[DFT-LDA] AlPtHf (space group P-62m, #189), (10-10) surface, film thickness 6.1 Å: electron work function = 4.21 eV
[GGA-PBEsol] PtLaGe3 (space group P2/m, #10), (100) surface, film thickness 17.0 Å: electron work function = 4.13 eV
[TM] half-Heusler RuHfSb, (110) surface, film thickness 17.7 Å: electron work function = 4.10 eV
[HSE] SrCuSn2, (001) film, about 9 Å thick, with Ge for the outermost Sn: electron work function = 3.96 eV
[HSE] GaInLa2 (space group Fm-3m, #225), (110) surface, film thickness 16.2 Å: electron work function = 3.00 eV
[r²SCAN] SnIr2SrSb (space group P4/nmm, #129), (100) surface, film thickness 8.8 Å: electron work function = 3.79 eV
[r²SCAN] La3InGe (space group Fmmm), (110) surface, 5.8 Å film: electron work function = 2.94 eV
[rMS-RPBEl] AlIr3V2 (space group P4/mmm, #123), (110) surface, film thickness 5.9 Å: electron work function = 4.78 eV
[HISS] TaMo8 (space group I4/mmm), (110) surface, 6.7 Å film: electron work function = 4.77 eV
[GGA-PBEsol] Ni5RhTi6 (space group C2/m, #12), (100) surface, film thickness 19.1 Å: electron work function = 4.02 eV
[HSEsol] SnAuCa4N2 (space group Amm2, #38), (010) surface, film thickness 8.7 Å: electron work function = 3.14 eV
[HISS] YLa2Mg (space group I-4m2, #119), (100) surface, film thickness 4.9 Å: electron work function = 2.65 eV
[GGA-PBEsol] Cu2Sb3 (space group R-3c, #167), (10-11) surface, film thickness 5.6 Å: electron work function = 4.55 eV
[r²SCAN] TaHf2Ge6 (space group C222, #21), (001) surface, film thickness 20.7 Å: electron work function = 3.86 eV
[EV93] AgSc4Mg, (101)-oriented film, film thickness ~13 Å: electron work function = 2.83 eV
[GGA-PBEsol] Zn2Ag6Au (space group C2/m, #12), (110) surface, film thickness 11.4 Å: electron work function = 4.27 eV
[GGA-PBEsol] Fe3N2 (space group Pnma), (001) surface, 11.0 Å film: electron work function = 4.96 eV
[r²SCAN] Ni2H (space group P-3m1, #164), (10-10) surface, film thickness 10.9 Å: electron work function = 4.07 eV
[r²SCAN+SOC] AlAgZr (space group Cmcm, #63), (010) surface, film thickness 8.0 Å: electron work function = 4.46 eV
[DFT-LDA] CoNbTi2, (110)-oriented film, about 8 Å thick, orientation given in the ordered crystal's axes, with iridium in place of the outermost cobalt: electron work function = 3.94 eV
[GGA-PBEsol] Rh3Ta, (111)-oriented film, roughly 11 Å in thickness, outermost Rh sites occupied by Co: electron work function = 4.83 eV
[PBEsol+SOC] Al3Fe8 (space group R-3m, #166), (10-11) surface, film thickness 3.4 Å: electron work function = 4.14 eV
[HISS] Cu2Ti3Hf (space group P4mm, #99), (110) surface, film thickness 8.4 Å: electron work function = 4.13 eV
[HSEsol] GaCoMn (space group I4mm, #107), (110) surface, film thickness 8.3 Å (remark: doubtful: the run may have ended in a false, metastable or unconverged electronic or spin state): electron work function = 4.83 eV
[HSE] Sc2NO (space group C2/c, #15), (001) surface, film thickness 6.7 Å: electron work function = 1.79 eV
[r²SCAN+SOC] In2AgSc3 (space group P4/mmm, #123), (110) surface, film thickness 4.7 Å: electron work function = 3.71 eV
[GGA-PBEsol] Pt2Sc3, (10-10)-oriented film, film thickness ~12 Å: electron work function = 3.83 eV
[v2-sregTM] SnInZn2Ba (space group P4/nmm, #129), (100) surface, film thickness 9.3 Å: electron work function = 3.56 eV
[HSE] AlMo4Nb5 (space group P4/mmm, #123), (110) surface, film thickness 9.1 Å: electron work function = 4.66 eV
[GGA-PBEsol] ZnW2Ti3, (110)-oriented film, roughly 9 Å in thickness, outermost Ti sites occupied by Zr: electron work function = 4.26 eV
[DFT-LDA] HfZrS2Te2 (space group Cm), sheet, 1 layer: electron work function = 5.23 eV
[rMS-RPBEl] ZnMo2Ti3 (space group P4/mmm, #123), (101) surface, film thickness 12.0 Å: electron work function = 3.25 eV